Simulation summary

Calculations on the reaction Si-H* + MoCl5 → Si-Cl* + MoHCl4 (ligand's swap with surface hydrogen) on Si(100)-(2×1):H, one H per surface dimer atom (A = 1.18 nm² per surface cell) with r²SCAN+rVV10 (remark: not checked against measurements) yield an adsorption energy prior to reaction, negative for binding of -0.74 eV, a reaction energy ΔE, separated reactants → separated products of -0.17 eV, a pre-desorption reaction energy, from separated reactants to adsorbed products of -0.61 eV and a desorption energy of the gaseous product of 0.44 eV.
With rev-vdW-DF2//r²SCAN+rVV10, we obtain for the reaction N-H* + HfCl4 → N-HfCl3* + HCl (first ligand exchange) on NH2-functionalized α-cristobalite SiO2(101) with 4.9 groups/nm² (A = 1.63 nm² per surface cell) (remark: not checked against measurements; the surface is metastable, as it has a lower form) an adsorption energy prior to reaction, negative for binding of -1.43 eV, a reaction energy ΔE, separated reactants → separated products of -0.07 eV, a pre-desorption reaction energy, from separated reactants to adsorbed products of -0.36 eV and a desorption energy of the gaseous product of 0.28 eV.
With ωB97M-V//r²SCAN+rVV10 with a CCSD(T) cluster correction, we obtain for the reaction SiHCl3(g) + H* → SiHCl2* + HCl(g) (exchange with a surface group; the two bonds swap partners) at a surface Ge atom on hydrogen-covered germanium (110) surface (A = 1.36 nm² per surface cell) (remark: not checked against measurements) an adsorption energy prior to reaction, negative for binding of -0.31 eV, a reaction energy ΔE, separated reactants → separated products of 0.57 eV, a pre-desorption reaction energy, from separated reactants to adsorbed products of 0.35 eV and a desorption energy of the gaseous product of 0.22 eV.
Calculations on the reaction SiH4(g) → SiH3* + H* (dissociative adsorption; SiH3 goes to the C atom and H to the Si atom) at an atom of a step's edge and a top atom bonded to it (bare C and bare Si) on otherwise hydrogen-terminated 4H-SiC(0001) surface with steps one bilayer high (A = 2.62 nm² per surface cell) with RPBE//r²SCAN+rVV10 (remark: not checked against measurements) yield an adsorption energy prior to reaction, negative for binding of 0.01 eV and an E_rxn (product vs. separated reactants) of -1.79 eV.
Calculations on the etch step (*Ge)(*GeH)(*Si)Si(OH) + H2O(g) → (*Ge)(*Si)Si(OH)2 + *GeH2 (H2O breaking the Si-Ge dimer bond) on OH/H-terminated Si0.5Ge0.5(100) (OH on Si and H on Ge in each dimer, alternating sides of the row) (initial coordination shell of Si: O at 1.66 Å, Si at 2.36 Å, two Ge at 2.40 and 2.46 Å, rupture of the 2.46 Å bond, supercell area 1.22 nm²) with rev-vdW-DF2//r²SCAN+rVV10 (remark: not checked against measurements; one random arrangement of the alloy) yield a pre-reaction adsorption energy (negative = favorable) of -0.63 eV, an energy of reaction (infinitely separated reactants to product) of -0.89 eV and a relative energy of the product at the best site found (separated reactants as zero) of -0.95 eV.
With r²SCAN+rVV10, we obtain for the reaction CH3(g) + H* → CH4(g) (abstraction by a radical) at a surface Al atom on H-covered (0001) surface of AlN (H on 3 of every 4 surface atoms, 1.00 nm² slab cell) (remark: not checked against measurements) an adsorption energy prior to reaction, negative for binding of -1.07 eV, a reaction energy ΔE, separated reactants → separated products of -0.96 eV, a pre-desorption reaction energy, from separated reactants to adsorbed products of -1.55 eV and a desorption energy of the gaseous product of 0.59 eV.
With RPBE//r²SCAN+rVV10, we obtain for the etch step (*N)2(*NH)SiH + H2O(g) → (*N)2(*NH)Si(OH) + H2(g) (H2O replacing H) on (0001) face of beta-Si3N4 carrying 6.0 NH2 and 6.0 NH groups per square nanometer (simulation cell of 1.50 nm²) (remark: not checked against measurements) a pre-reaction adsorption energy (negative = favorable) of -0.14 eV, an overall reaction energy (isolated reactants to isolated products) of -0.94 eV, an energy change on forming the adsorbed products from the separated reactants of -0.92 eV and a desorption energy of the gas-phase product of -0.02 eV.
Calculations on the reaction Si2H6(g) + H* → SiH3* + SiH4(g) (exchange with a surface group; the molecule's Si atom gives one of its own H atoms to the leaving group, and takes the surface's) at a surface Si atom on fully strained Si0.75Ge0.25(001)-(2×1) on the Si lattice, H-covered, in-plane strain −1.0% (A = 2.36 nm² per surface cell) with r²SCAN+rVV10 (remark: not checked against measurements; one random arrangement of the alloy) yield an adsorption energy prior to reaction, negative for binding of -0.35 eV, a reaction energy ΔE, separated reactants → separated products of -0.29 eV, a pre-desorption reaction energy, from separated reactants to adsorbed products of -0.44 eV and a desorption energy of the gaseous product of 0.15 eV.